polar orthorhombic ZrO<sub>2</sub>, C<sub>Zr</sub>
functional: HSE06
closest carbon–oxygen distance, charge state -2: 1.30 Å
off-center displacement of C (charge state -2): 1.65 Å

ordered Hf<sub>0.5</sub>Zr<sub>0.5</sub>O<sub>2</sub> (P2<sub>1</sub>, no. 4), C<sub>Hf</sub>, ordered alloy
functional: DD-RSH-CAM
closest carbon–oxygen distance, charge state -3: 1.36 Å
off-center displacement of C (charge state -3): 1.58 Å
closest carbon–oxygen distance, charge state -4: 1.37 Å
off-center displacement of C (charge state -4): 1.67 Å

HfSiO4 (I41/amd), C on O's site
functional: HSE06
closest carbon–oxygen distance, charge state +6: 1.22 Å
off-center displacement of C (charge state +6): 1.96 Å
closest carbon–oxygen distance, charge state +4: 1.13 Å
off-center displacement of C (charge state +4): 1.00 Å
closest carbon–silicon distance, charge state 0: 1.78 Å
off-center displacement of C (charge state 0): 0.18 Å

ceria (CeO<sub>2</sub>), C<sub>Ce</sub>
functional: DD-RSH-CAM
closest carbon–oxygen distance, charge state +4: 1.25 Å
off-center displacement of C (charge state +4): 1.44 Å
closest carbon–oxygen distance, charge state 0: 1.26 Å
off-center displacement of C (charge state 0): 1.46 Å
closest carbon–oxygen distance, charge state -2: 1.29 Å
off-center displacement of C (charge state -2): 1.71 Å

monoclinic HfO<sub>2</sub>, C<sub>O</sub>, substitutional on Wyckoff letter e (multiplicity 4), CN(Hf) = 3, CN(O) = 1, overall mean neighbour distance 2.19 Å
functional: HSE06
remark: this charge state isn't settled
closest carbon–oxygen distance, charge state +4: 1.31 Å
off-center displacement of C (charge state +4): 1.17 Å
closest carbon–oxygen distance, charge state +3: 1.39 Å
off-center displacement of C (charge state +3): 1.03 Å
closest carbon–oxygen distance, charge state +1: 1.40 Å
off-center displacement of C (charge state +1): 0.91 Å

bixbyite Y<sub>2</sub>O<sub>3</sub>, C<sub>O</sub>
functional: r²SCAN
closest carbon–oxygen distance, charge state +4: 1.30 Å
off-center displacement of C (charge state +4): 2.23 Å
closest carbon–oxygen distance, charge state +3: 1.40 Å
off-center displacement of C (charge state +3): 2.18 Å
closest carbon–oxygen distance, charge state +2: 1.34 Å
off-center displacement of C (charge state +2): 1.22 Å

YAG (Y3Al5O12) (Ia-3d), C on O's site
functional: DD-RSH-CAM
remark: this charge state isn't settled
closest carbon–oxygen distance, charge state +4: 1.25 Å
off-center displacement of C (charge state +4): 1.75 Å
closest carbon–oxygen distance, charge state +2: 1.51 Å
off-center displacement of C (charge state +2): 1.24 Å
closest carbon–oxygen distance, charge state +1: 1.50 Å
off-center displacement of C (charge state +1): 0.67 Å

tetragonal BaTiO<sub>3</sub>, C<sub>Ti</sub>
functional: HSE06
remark: the perfect host is probably unstable at 0 K; this charge state isn't settled
closest carbon–oxygen distance, charge state +4: 1.28 Å
off-center displacement of C (charge state +4): 1.01 Å
closest carbon–oxygen distance, charge state +3: 1.29 Å
off-center displacement of C (charge state +3): 0.97 Å
closest carbon–oxygen distance, charge state 0: 1.27 Å
off-center displacement of C (charge state 0): 0.92 Å